First-principles data

Formula, System, Functional, Remark, "Rh 3d5/2 binding energy (referenced to the Fermi level, calibrated to one measured line) [eV]", Rh 3d5/2 BE shift from the substrate signal [eV], ΔBE_initial(Rh 3d5/2) vs. substrate peak [eV], Rh 3d5/2 core-level shift from the substrate line (final-state part only) [eV]
adsorbate-free Rh (111) facet, "surface Rh atom (bonded to 9 Rh, and to N of the adsorbate; 0.1 Å above the adsorbate-free surface's top heavy atom) beside intact adsorbed HNEtMe, areal coverage of 1.01 per square nanometer", r2SCAN ΔSCF on r2SCAN+rVV10 geometries, "its lab check passed, but had no case like this", 307.15, -0.07, -0.23, 0.16